At the LDA (VWN) level, PtNi3Ge2Si2 in Pm shows a density of states within about 0.2 eV of the Fermi level of 0.296 states/eV per atom.